Computed values

PBE+D3(BJ) gives silica (Pna21, orthorhombic) (under uniaxial strain of +2.4% in the [001] direction) a hole mass (harmonic mean over directions) of 3.140 m_e, an energy relative to the unstrained cell of 1.373 meV/atom and a uniaxial stress, positive in tension of 1.579 GPa. PBEsol predicts that LiNbO2 (P63/mmc) (+3% biaxial strain in the (0001) plane) has a hole mass (harmonic mean over directions) of 0.562 m_e, an energy relative to the unstrained cell of 26.57 meV/atom and a mean in-plane stress, positive in tension of 14.82 GPa. mBJ gives ZrSi2O6 (C222, orthorhombic) (remark: doubtful) a hole mass (harmonic mean over directions) of 3.284 m_e. LDA predicts that ZnSc2O4 (Fd-3m) has a hole mass (harmonic mean over directions) of 0.936 m_e.